We ran r2SCAN on the Al-C pair (Al_Si–C_Si) in beta-Si3N4 (net magnetization 0 μB (q = -1), 1 μB (q = -2)) (remark: the pair isn't bound at some charges) and found that its mass-weighted displacement ΔQ between the charge states (-1/-2) is 3.32 amu^½ Å and its largest displacement of an atom between the charge states (-1/-2) is 0.48 Å.
We ran r2SCAN on Cl on O's site in Cu2O (Pn-3m) (net spin 1 μB at charge 0 and 0 μB at charge -1, in a metastable form at charge -1) (remark: it has rearranged away from the named sites; one charge is never the lowest (negative U)) and found that its mass-weighted displacement ΔQ between the charge states (0/-1) is 4.14 amu^½ Å and its largest displacement of an atom between the charge states (0/-1) is 0.39 Å.
We ran DD-r²SCAN on Ni incorporated on the Ti sublattice in rutile TiO2 (P42/mnm) (net magnetization 1 μB (q = -1), 2 μB (q = -2)) (remark: depends on the cell's size) and found that its mass-weighted displacement ΔQ between the charge states (-1/-2) is 2.37 amu^½ Å and its largest displacement of an atom between the charge states (-1/-2) is 0.14 Å.
When N incorporated on the O sublattice in α-Al2O3 (R-3c) (net magnetization 0 μB (q = +1), 1 μB (q = 0)) is calculated with HISS (remark: the spin is unsure), the mass-weighted displacement ΔQ between the charge states (+1/0) is 3.95 amu^½ Å and the largest displacement of an atom between the charge states (+1/0) is 0.75 Å.